First-principles data

Crystal  Space group  experiment  Theory  Result
Mg8V5O16  No. 2  -  r²SCAN+U  theoretical density 3.98 g/cm^3; formation energy ΔE_cp relative to the most competing phases 62 meV/atom
ZnBeTe2  No. 115  -  r2SCAN meta-GGA  theoretical density 5.35 g/cm^3; formation energy ΔE_cp relative to the most competing phases 19 meV/atom; cohesive energy per atom 2.95 eV atom⁻¹
brannerite-type MgV2O6  -  -  r²SCAN+rVV10  theoretical density 3.76 g/cm^3; formation energy ΔE_cp relative to the most competing phases -10 meV/atom; cohesive energy per atom 5.90 eV atom⁻¹
Th2N2Te  No. 139  density = 9.44 g/cm³ ((Na0.25Bi0.75)2O2Cl type, X-ray density)  r²SCAN+rVV10  theoretical density 9.41 g/cm^3; formation energy ΔE_cp relative to the most competing phases -360 meV/atom; cohesive energy per atom 7.08 eV atom⁻¹
K2Pd3Se4  Fddd  -  r²SCAN+rVV10  theoretical density 5.30 g/cm^3; formation energy ΔE_cp relative to the most competing phases -33 meV/atom; cohesive energy per atom 3.67 eV atom⁻¹
HfMnGe  Pnma  -  r2SCAN meta-GGA  theoretical density 10.27 g/cm^3; formation energy ΔE_cp relative to the most competing phases 9 meV/atom; cohesive energy per atom 5.11 eV atom⁻¹; DOS at the Fermi level 0.26 per eV per atom
InAl2N3  Cmc21  -  DFT-LDA  theoretical density 5.04 g/cm^3; formation energy ΔE_cp relative to the most competing phases 5 meV/atom
V3Si2O8  No. 14  -  r²SCAN+rVV10  theoretical density 3.99 g/cm^3; formation energy ΔE_cp relative to the most competing phases 51 meV/atom; cohesive energy per atom 6.40 eV atom⁻¹